Computed values

At the GGA-PBE level, the (010) surface of TaNbAsP in Imm2 (8.5 Å film) shows a density of states within about 0.2 eV of the Fermi level of 0.690 states/eV per atom.
At the DFT-LDA level, the (001) surface of CdO in Fm-3m (14.1 Å film) shows a density of states within about 0.2 eV of the Fermi level of 0.199 states/eV per atom.